Calculated properties

Q: What does r²SCAN with HSE06 band edges give for C on In's site in InAl3P4 in P-43m (an ordered alloy) (remark: a charge may not be stable; the host's gap may be too narrow; this method missed its lab check)?
A: The E(+/0) - E_VBM is 1.59 eV, the E_CBM - E(+/0) is 0.81 eV, the E(0/-) - E_VBM is 1.80 eV and the E_CBM - E(0/-) is 0.60 eV.

Task: estimate the DD-RSH-CAM result for interstitial Ag in cristobalite-like GeSe2 in I-42d (remark: a lower state may be missing; less sure for a partly filled d or f shell; a charge may not be stable; this method missed its lab check).
Answer: E(-/2-) - E_VBM 2.82 eV and E_CBM - E(-/2-) 0.03 eV

Q: What does HISS give for a Ge-for-Si substitution complexed with a B-for-Si substitution in alpha-quartz SiO2 (net spin moment: 1 μB for charge -2, 0 μB for charge -3, metastable defect configuration for charge -3) (remark: one charge is never the lowest (negative U); the pair isn't bound at some charges; an unsure charge correction; this method missed its lab check)?
A: The E(2-/3-) - E_VBM is 7.89 eV and the E_CBM - E(2-/3-) is 1.09 eV.

Q: What does DD-r²SCAN give for C on Si's site next to interstitial N in diamond cubic Si in Fd-3m (net spin 0 μB at charge +1 and 1 μB at charge 0)?
A: The E(+/0) - E_VBM is 0.36 eV and the E_CBM - E(+/0) is 0.79 eV.

Q: What does r²SCAN+rVV10 on r²SCAN geometries give for an extra Rh atom in amorphous SiBCN with 8% H (mean over cells' lowest sites) (remark: not checked against measurements; the glass is a bond-switching model; the guest binds to a flaw of the glass in some cells; charge or spin leaves the guest in some cells; an electronic state is unsure)?
A: The E(+/-) - E_VBM is 1.29 eV.

Task: estimate the r²SCAN+rVV10 result for palladium interstitial embedded in the layer of an unsupported 2H-MoSe2 monolayer (remark: the same atoms are lower as another defect; such values missed their lab check).
Answer: E(2+/+) - E_VBM -0.34 eV, E_CBM - E(2+/+) 1.91 eV, ε(+2/+1) − E_vac -5.92 eV, E(+/0) - E_VBM 0.47 eV, E_CBM - E(+/0) 1.10 eV and ε(+1/0) − E_vac -5.11 eV

Q: What does DD-r²SCAN give for a vanadium-for-Ti substitution in anatase TiO2 in I41/amd (total magnetic moment 0 μB for q = +1 and 1 μB for q = 0)?
A: The E(+/0) - E_VBM is 2.19 eV and the E_CBM - E(+/0) is 1.78 eV.

Task: estimate the r²SCAN with HSE06 band edges result for a Cu-for-Ti substitution in tetragonal BaTiO3 (remark: the perfect host is probably unstable at 0 K; not converged with the cell's size; less sure for a partly filled d or f shell; a charge may not be stable; the host's gap is unsure; this method missed its lab check).
Answer: E(+/0) - E_VBM 0.43 eV and E_CBM - E(+/0) 2.87 eV

Task: estimate the r²SCAN with HSE06 band edges result for a Cu-for-Ta substitution in ferroelectric LiTaO3 in R3c (remark: less sure for a partly filled d or f shell; the host's gap is unsure; this method missed its lab check).
Answer: E(3+/2+) - E_VBM 0.96 eV, E_CBM - E(3+/2+) 4.47 eV, E(2+/2-) - E_VBM 1.46 eV, E_CBM - E(2+/2-) 3.98 eV, E(2-/3-) - E_VBM 2.74 eV and E_CBM - E(2-/3-) 2.70 eV

Q: What does DD-RSH-CAM give for a Be-for-Hf substitution in Hf1 O4 Zr1 in P-1 (ordered alloy)?
A: The E(2+/+) - E_VBM is 1.85 eV and the E_CBM - E(2+/+) is 4.67 eV.

Q: What does G0W0 from r²SCAN + r²SCAN relaxation energies give for interstitial Al in zinc-blende ZnS in F-43m (remark: a lower state may be missing; the guest may have taken a host atom's site; the host's gap may be too narrow; not converged with the cell's size; not checked against measurements)?
A: The E(+/-) - E_VBM is 3.50 eV.

Task: estimate the HSE result for a vanadium-for-Al substitution in luzonite Ga3AlAs4 (ordered alloy) (remark: less sure for a partly filled d or f shell; this method missed its lab check).
Answer: E(0/-) - E_VBM 1.36 eV and E_CBM - E(0/-) 0.31 eV

Task: estimate the DD-r²SCAN result for interstitial Li complexed with a Ca-for-Ga substitution in Ga1 N1 (global-minimum configuration found for each charge state) (remark: not checked against measurements).
Answer: E(+/0) - E_VBM 0.60 eV, pressure coefficient of ε(+1/0) − E_V 7 meV/GPa and pressure coefficient of the (+1/0) transition level relative to the conduction band, as depth below the CBM 31 meV/GPa

Task: estimate the DD-r²SCAN result for C on Al's site next to Zn on Al's site in α-Al2O3 in R-3c (in its lowest form at each charge) (remark: its two charges lie on unlike sites or axes; not checked against measurements).
Answer: E(+/0) - E_VBM 2.14 eV, pressure coefficient of ε(+1/0) − E_V -7 meV/GPa and pressure coefficient of the (+1/0) transition level relative to the conduction band, as depth below the CBM 58 meV/GPa

Task: estimate the r²SCAN+rVV10 on r²SCAN geometries result for an added Ni atom in a-Y2O3 (averaged over the lowest-energy site in each cell) (remark: not checked against measurements; a learned potential made the glass; charge or spin leaves the guest in some cells; an electronic state is unsure).
Answer: E(0/-) - E_VBM 3.71 eV

Q: What does r²SCAN+rVV10 give for Te on S's site beside a vacancy of S in the same plane in free-standing monolayer 2H-MoS2 (remark: such values missed their lab check)?
A: The E(0/-) - E_VBM is 1.53 eV, the E_CBM - E(0/-) is 0.24 eV and the ε(0/-1) − E_vac is -4.63 eV.

Q: What does DD-r²SCAN give for interstitial C complexed with a P-for-C substitution in 4H-SiC (hexagonal C site, spin moment 0 μB in charge state +1 and 1 μB in charge state 0) (remark: may be a broken-symmetry spin state; it has rearranged away from the named sites)?
A: The E(+/0) - E_VBM is 2.40 eV and the E_CBM - E(+/0) is 1.11 eV.

Task: estimate the HISS result for a Si-for-Hf substitution complexed with a C-for-O substitution in monoclinic HfO2 (O site in a shell of 4 Hf, mean radius 2.20 Å, charge states +2 and +1 with net moments of 0 μB and 1 μB respectively, the +2 state being metastable) (remark: it has rearranged away from the named sites; one charge is never the lowest (negative U); this method missed its lab check).
Answer: E(2+/+) - E_VBM 2.90 eV and E_CBM - E(2+/+) 3.68 eV

Q: What does r²SCAN with HSE06 band edges give for interstitial Pd in YAG (Y3Al5O12) in Ia-3d (remark: a lower state may be missing; less sure for a partly filled d or f shell; the host's gap may be too narrow)?
A: The E(2+/+) - E_VBM is 2.67 eV, the E_CBM - E(2+/+) is 3.58 eV, the E(+/0) - E_VBM is 3.37 eV and the E_CBM - E(+/0) is 2.88 eV.

Task: estimate the r²SCAN with HSE06 band edges result for interstitial Mn in HfSiO4 in I41/amd (remark: a lower state may be missing; less sure for a partly filled d or f shell; an unsure finite-size correction; the host's gap may be too narrow).
Answer: E(4+/3+) - E_VBM 1.09 eV, E_CBM - E(4+/3+) 6.16 eV, E(3+/2+) - E_VBM 2.09 eV and E_CBM - E(3+/2+) 5.16 eV

Q: What does r²SCAN with HSE06 band edges give for a Si-for-Pb substitution in O3 Pb1 Zr1 in Pbam (lattice site 4g, 4 bonds to O averaging 2.50 Å) (remark: a charge may not be stable; a lower state may be missing; the carriers may be the host's own; the host's gap is unsure; the carriers probably lie mostly on the host's atoms)?
A: The E(0/2-) - E_VBM is 3.74 eV and the E_CBM - E(0/2-) is 0.11 eV.

Task: estimate the dielectric-dependent range-separated hybrid r²SCAN result for platinum interstitial embedded in the layer of an unsupported 2H-MoTe2 monolayer (remark: such values missed their lab check).
Answer: E(0/-) - E_VBM 1.37 eV, E_CBM - E(0/-) 0.53 eV and ε(0/-1) − E_vac -4.03 eV

Q: What does G0W0 from r²SCAN + r²SCAN relaxation energies give for interstitial Si in Al1 In1 P2 in P-4m2 (remark: a lower state may be missing; the guest may have taken a host atom's site; a charge may not be stable; an unsure finite-size correction; not converged with the cell's size; not checked against measurements)?
A: The E(4+/3+) - E_VBM is 0.16 eV.

Q: What does DD-RSH-CAM give for interstitial Ta in Al7BN8 in Cm (an ordered alloy) (remark: a lower state may be missing; spin-orbit coupling matters here, and is left out; less sure for a partly filled d or f shell; this method missed its lab check)?
A: The E(0/-) - E_VBM is 3.69 eV and the E_CBM - E(0/-) is 2.21 eV.

Q: What does HSE give for a Be-site vacancy in wurtzite BeO (total magnetic moment 2 μB for q = 0 and 1 μB for q = -1)?
A: The E(0/-) - E_VBM is 1.77 eV and the E_CBM - E(0/-) is 7.79 eV.

Q: What does DD-r²SCAN give for Hf on Ga's site in zinc-blende GaP in F-43m (in its lowest form at each charge) (remark: not checked against measurements)?
A: The E(+/0) - E_VBM is 1.54 eV, the pressure coefficient of ε(+1/0) − E_V is -8 meV/GPa and the pressure coefficient of the (+1/0) transition level relative to the conduction band, as depth below the CBM is -10 meV/GPa.

Task: estimate the r²SCAN result for Zn on Y's site in cubic Y2O3 in Ia-3 (on the Y site with 6 O neighbours at a mean 2.28 Å, net spin 0 μB at charge -1 and 1 μB at charge -2) (remark: it has rearranged away from the named sites; one charge is never the lowest (negative U); one charge would lose its carrier to a band; the host itself traps this carrier about as well; this method missed its lab check).
Answer: E(-/2-) - E_VBM 4.80 eV and E_CBM - E(-/2-) -0.13 eV

Q: What does r²SCAN+rVV10 give for S on As's site in free-standing monolayer arsenene (buckled honeycomb) (remark: such values missed their lab check)?
A: The E(+/0) - E_VBM is 0.63 eV, the E_CBM - E(+/0) is 1.29 eV, the ε(+1/0) − E_vac is -5.04 eV, the E(0/-) - E_VBM is 1.66 eV, the E_CBM - E(0/-) is 0.26 eV and the ε(0/-1) − E_vac is -4.01 eV.

Task: estimate the dielectric-dependent range-separated hybrid r²SCAN result for Rh on Pt's site beside a vacancy of Se in free-standing monolayer 1T-PtSe2 (remark: such values missed their lab check).
Answer: E(+/0) - E_VBM 0.52 eV, E_CBM - E(+/0) 1.96 eV, ε(+1/0) − E_vac -5.92 eV, E(0/-) - E_VBM 1.46 eV, E_CBM - E(0/-) 1.01 eV and ε(0/-1) − E_vac -4.98 eV

Q: What does r²SCAN+rVV10 with HSE06 band edges give for an O-for-As substitution in Al4 As1 Sb3 in P-43m (ordered alloy) (remark: spin-orbit coupling matters here, and is left out; this method missed its lab check)?
A: The E(+/-) - E_VBM is 0.79 eV and the E_CBM - E(+/-) is 0.64 eV.

Task: estimate the r²SCAN with HSE06 band edges result for interstitial Si in bixbyite Sc2O3 (remark: a lower state may be missing; a charge may not be stable; the host's gap may be too narrow; the carriers probably lie mostly on the host's atoms).
Answer: E(2+/+) - E_VBM 4.41 eV and E_CBM - E(2+/+) 1.28 eV

Q: What does r²SCAN+rVV10 on r²SCAN geometries give for an extra Au atom in organosilicate glass (SiCOH) with CH2 as a quarter of its bridges (averaged over the lowest-energy site in each cell) (remark: not checked against measurements; the glass is a bond-switching model; inside a band)?
A: The E(3+/+) - E_VBM is -0.46 eV.